Computed values

CH₃N(CH₂)CH₂CN(CH₃)CH₃* on Co(0001) was studied in rev-vdW-DF2 (remark: this method missed its lab check), where its formation energy E_f with respect to gaseous CH₄, NH₃ and H₂ equals 5.40 eV.
C on Si's site next to Hf on Si's site in beta-Si3N4 in P63/m (charge -1, C1 but nearly Cs symmetry) was studied in PBEsol at r2SCAN's lattice, where its shortest C–N bond length at the defect equals 1.375 Å.
the reaction IrO(EtCp)* → Ir(EtCp)* + O* on Ir(111) was studied in rev-vdW-DF2 (remark: this method puts whole depositions too far uphill), where its reaction energy for separately adsorbed reactants and products equals -0.27 eV.
Within PBEsol, the Ce_Al defect in sapphire (aluminum(III) oxide) (defect charge of +1) is found to have a d_Ce–O (3 nearest O) of 2.06 Å, a Ce–O stretching force constant for the 3 nearest O neighbors of 14.7 eV/Å², a 4th to 6th shortest Ce–O interatomic distance of 2.34 Å and a bond-stretching force constant k between Ce and its 4th through 6th closest O atoms of 3.3 eV/Å².